1. Al3PAs2 in I-4m2, on the lattice of Ga3PAs2: SevenNet-l3i5 (machine-learned potential) Hill shear modulus 34.57 GPa, Young's modulus E in the Hill approximation 89.32 GPa, elastic stiffness c11 125.2 GPa, elastic stiffness c12 32.51 GPa, elastic stiffness c13 56.35 GPa, elastic stiffness c33 102.9 GPa
2. CoNi4Cu5 in P-6m2: PBEsol (remark: doubtful) N(E) within ~0.2 eV of EF 0.908 states/eV per atom
3. Sr2HfPbO6 in Fm-3m, at 1.5 GPa: optB88-vdW effective mass of electrons 0.33 m₀
4. Sr2Ca2As2O in Imm2: PBEsol heat of formation -1.7 eV atom⁻¹
5. BiCl3, sheet, +2.4% biaxial strain in its plane: PBEsol+D3 E_vac − E_CBM 4.4 eV
6. α-Zr, +3% biaxial strain in the (10-10) plane, other dimensions held: PBE N(E) within ~0.2 eV of EF 1.095 states/eV per atom, strain energy per atom 24.74 meV atom⁻¹, average in-plane stress (σxx + σyy)/2 (tensile > 0) 5.970 GPa
7. ordered Ge0.75Si0.25 in P-3m1, +2% biaxial strain in the (11-20) plane: GFN1-xTB (tight binding) minimum optical phonon frequency ω_min at the Γ point (imaginary modes negative) 44.52 cm^-1
8. Cs4BiTaF12 in P-3m1, -1% uniaxial strain along [1-100]: PBE unit-cell parameter a 6.673 Å, c-axis lattice parameter 10.93 Å, D_calc 4.498 g cm⁻³, average distance from each atom to its closest neighbor 2.301 Å, shortest bond length from Cs to its first coordination sphere 2.860 Å, longest Cs–X distance (X = first-shell neighbor) 3.370 Å